Calculated properties

Compound & Symmetry & System & Functional & Result \\
\hline
Ta2MoN3 & P-6m2 & P substituting for N (next to 6 Ta), 1 in 12 & r2SCAN+rVV10+SOC & DOS within ~0.4 eV of E$_{F}$ 0.315 states/eV per atom \\
Mo$_{2}$IrCo & P4/mmm, No. 123 & Co-site Mn, 1 in every 8 substituted & hybrid DFT (HSE06) & DOS within ~0.4 eV of E$_{F}$ 0.512 states/eV per atom \\
YAlGeO5 & Pbam & Si substituting for Ge, 1 in 4 & r2SCANh & theoretical widest band gap in the vicinity of the Fermi level 5.996 eV; theoretical electronic gap between occupied and empty levels 5.996 eV \\
WMo$_{2}$Se$_{6}$ & - & 2D sheet & AM05 & theoretical widest band gap in the vicinity of the Fermi level 1.625 eV; theoretical electronic gap between occupied and empty levels 1.625 eV \\